Simulation summary

K3ScTa2O9 (space group P-3m1) by mBEEF → N(E) within ~0.4 eV of E_F 0.576 states/eV per atom
Pt10GeSi4 (space group C2/m) by optB86b-vdW → N(E) within ~0.4 eV of E_F 0.269 states/eV per atom
Ta4NiP (space group P4/mcc) by hybrid DFT (HSE06) → N(E) within ~0.4 eV of E_F 0.501 states/eV per atom
MgCu6Si2 (space group P4/mmm), neutral Mg_i center, 36 atoms per supercell by rev-vdW-DF2 → N(E) within ~0.4 eV of E_F 0.275 states/eV per atom
Ba9In4 (space group P-1), neutral V_Ba center (3-fold site), 26 atoms per supercell by DFT-PBEsol → N(E) within ~0.4 eV of E_F 1.142 states/eV per atom
SrCd6Ag4 (space group P-6m2) by vdW-DF-C09 → N(E) within ~0.4 eV of E_F 0.395 states/eV per atom
ZrIrCuAl (space group F-43m), neutral Al-on-Zr antisite, 32-atom cell by BEEF-vdW → N(E) within ~0.4 eV of E_F 0.563 states/eV per atom
CaMg2Pd9 (space group P4/mmm) by DFT (LDA) → N(E) within ~0.4 eV of E_F 0.843 states/eV per atom